DFT results

Calculations on Cl on O's site in amorphous In-Ga-Zn oxide (In:Ga:Zn = 1:3:6) (at an O site originally bonded to Ga at 1.82 Å, Ga at 1.83 Å, Zn at 1.98 Å) with HSE06 (remark: a learned potential made the glass; not checked against measurements; one site in one model; the ion has left its site, so it's more like an interstitial near a neutral vacancy) yield a transition level below conduction band (+1/-1) of 0.09 eV. Calculations on fluorine substituting for oxygen in amorphous InGaZnO4 with a low density of 5.53 g/cm³ (fourfold-coordinated O site, originally 1.86 Å from Ga, 1.94 Å from Zn, 2.32 and 2.40 Å from two In) with HSE06 (remark: a learned potential made the glass; not checked against measurements; one site in one model) yield a transition level below conduction band (+1/-1) of -0.51 eV. Calculations on nitrogen incorporated in place of oxygen in an amorphous In-Zn-O network (In-to-Zn ratio of 1 to 1) (at an O site with original In–O bond lengths of 2.08, 2.12 and 2.15 Å) with HSE06 (relaxed in HSE06) (remark: a learned potential made the glass; not checked against measurements, and a related check on crystals missed; one site in one model; may include the glass's own relaxation; includes a lasting rearrangement of the glass) yield a transition level below conduction band (+1/0) of 1.43 eV, a transition level above valence band (+1/-1) of 1.12 eV and a transition level above valence band (+1/0) of 0.58 eV. Calculations on interstitial oxygen in amorphous indium gallium zinc oxide (In:Ga:Zn = 2:1:1) (at a site where it rests at charge 0 as a peroxide ion, with O bonded to In at 2.18 Å, Ga at 2.19 Å, In at 2.24 Å, and O bonded to In at 2.11 Å) with HSE06 (relaxed in HSE06) (remark: a learned potential made the glass; not checked against measurements, and a related check on crystals missed; the RPA puts such levels lower in energy; one site in one model) yield a transition level below conduction band (0/-2) of 0.83 eV. Calculations on interstitial O2 in amorphous In-Ga-O (In:Ga = 2:1) (at a site beside a void where it rests at charge 0 as a triplet O2 molecule, with O bonded to In at 2.40 Å, and O bonded to In at 2.63 Å) with HSE06 (remark: a learned potential made the glass; not checked against measurements, and a related check on crystals missed; one site in one model) yield a transition level below conduction band (0/-2) of 0.78 eV, a transition level below conduction band (0/-1) of 1.32 eV and a transition level below conduction band (-1/-2) of 0.24 eV. Calculations on the O-site N dopant in amorphous InGaZnO (In/Ga/Zn = 2/2/1) (O site with d(O–Ga) = 1.84 Å, d(O–Zn) = 2.02 Å, d(O–In) = 2.09 Å in the defect-free cell) with HSE06 (relaxed in HSE06) (remark: a learned potential made the glass; not checked against measurements, and a related check on crystals missed; the RPA puts such levels lower in energy; one site in one model) yield a transition level below conduction band (+1/-1) of 0.67 eV. With HISS, we obtain for N on O's site in amorphous Ga-Zn oxide (Ga:Zn = 1:5) (at an O site originally bonded to Ga at 1.87 Å, Zn at 2.02 Å, Zn at 2.03 Å, Zn at 2.12 Å) (remark: a learned potential made the glass; not checked against measurements, and a related check on crystals missed; a single hole may be bound too weakly; one site in one model) a transition level below conduction band (+1/0) of 1.81 eV, a transition level below conduction band (0/-1) of 1.32 eV, a transition level above valence band (+1/0) of 1.59 eV and a transition level above valence band (0/-1) of 2.08 eV. With HISS, we obtain for the O-site F dopant in amorphous InGaZnO (In/Ga/Zn = 4/2/3) (O site with Ga–O = 1.85 Å and In–O = 2.09, 2.14 Å before defect formation) (remark: a learned potential made the glass; not checked against measurements; one site in one model) a transition level below conduction band (+1/-1) of -0.32 eV.